hafnium vanadium nitride Hf3V4N7 (space group #12), in the Hf3Nb4N7 lattice by r²SCAN -> average DOS within approximately ±0.4 eV of the Fermi level 0.266 states/eV per atom, modulus of rigidity (Hill average) 104.6 GPa, isotropic Young's modulus in the Voigt–Reuss–Hill (VRH) scheme 251.4 GPa, Poisson's ratio (Hill) 0.201, isotropic aggregate VP 5.629 km/s, polycrystalline transverse sound velocity 3.442 km/s
calcium indium manganese sulfide Ca2In3MnS8 (space group #166) by LDA -> average DOS within approximately ±0.4 eV of the Fermi level 0.288 states/eV per atom, spin polarisation in the vicinity of the Fermi level -79.51 %, largest single-site spin moment (m_max) 1.957 Bohr magnetons
Co2Ru4Ni6Cu3 intermetallic (space group #12), -1.5% [010] uniaxial strain by r²SCAN -> average DOS within approximately ±0.4 eV of the Fermi level 0.931 states/eV per atom, spin polarisation in the vicinity of the Fermi level -29.65 %, largest single-site spin moment (m_max) 1.672 Bohr magnetons
VCo5Ga6 intermetallic (space group #71), +2% isotropic strain within the (010) plane by GGA-PBEsol -> average DOS within approximately ±0.4 eV of the Fermi level 0.672 states/eV per atom, spin polarisation in the vicinity of the Fermi level 6.50 %, largest single-site spin moment (m_max) 1.545 Bohr magnetons, mean in-plane stress σ∥ (positive = tensile) 3.495 GPa
tantalum tungsten sulfide TaWS5 (space group #15), at 3 GPa by mBEEF -> average DOS within approximately ±0.4 eV of the Fermi level 0.486 states/eV per atom
TiFe6Ge4Si2 (space group P6/mmm), -1.5% uniaxial strain along [1-100] by GGA-PBEsol (remark: doubtful) -> average DOS within approximately ±0.4 eV of the Fermi level 0.915 states/eV per atom, largest single-site spin moment (m_max) 1.451 Bohr magnetons, E_strained − E_unstrained 2.397 meV per atom, applied uniaxial stress (σ > 0 for tension) -4.256 GPa
Ti8Ru3Cu5 (space group P4mm) by OFR2 -> average DOS within approximately ±0.4 eV of the Fermi level 1.021 states/eV per atom
monoclinic violet tungsten oxide, -0.75% isotropic strain within the (001) plane by HSE12 -> average DOS within approximately ±0.4 eV of the Fermi level 0.144 states/eV per atom, E_strained − E_unstrained 2.551 meV per atom, mean in-plane stress σ∥ (positive = tensile) -4.132 GPa